First-principles data

Formula & Space group & Theory & Remark & Mixing enthalpy with respect to P4/mmm Cs$_5$AgO$_2$Te and P4/mmm Rb$_5$AgO$_2$Te [meV/atom] \\
\hline
Cs$_2$Rb$_3$AgO$_2$Te & Pmm2 & AM05 & doubtful: it includes the strain energy of another functional's geometry & 2.982 \\